First-principles data

low-density a-InGaZnO₄ (ρ = 5.24 g/cm³), O atom (bonded to 1 In, 1 Ga and 1 Zn; 3.52 Å from the defect) at an O vacancy (charge +2; the missing O was bonded to 1 In, 1 Ga and 1 Zn; nearest metals In at 2.2 Å, Zn at 2.7 Å, Ga at 2.8 Å, Zn at 3.0 Å and Zn at 3.2 Å) by HSE06 on r2SCAN geometries (remark: such values missed their lab check; a learned potential made the glass) -> ¹⁷O quadrupole coupling C_Q (eQV_zz/h) -4.73 MHz